Compound; Symmetry; System; Method; Calculated band-gap energy [eV]
CdHg₄SSe₄; I4̄m2, No. 119; (100) surface plane, 6.4 Å film; HSE06; 1.57
Hf₄Mn₂Fe₃Co₃ intermetallic; P1̄, No. 2; -; HISS; 0.00
Al₂In₃P₃Sb₂; R3m, No. 160; (112̄0) surface plane, 8.4 Å film; PBEsol; 0.95
Ag₄AuCuTe₈V₂; I4̄m2, No. 119; -; HSE06; 1.20